r2SCAN on HSE06 geometries run on monoclinic zirconia, complex of substitutional aluminum on the zirconium site and an oxygen vacancy (Al_Zr–V_O), charge 0, spin 1/2, on the O site with 3 Zr at a mean 2.09 Å, about C1 symmetry, nucleus: Zr with 6 O at 2.04 to 2.29 Å, 3.45 Å from the atom with the most spin (remark: hardly checked against measurements for such a metal; the orbital term is left out, and may be large; the isotropic part lacks core polarization; in a test radical the isotropic part was over 25% off the all-electron value) finished: axial ⁹¹Zr hyperfine coupling b (A∥ = a + 2b) = -10.7 MHz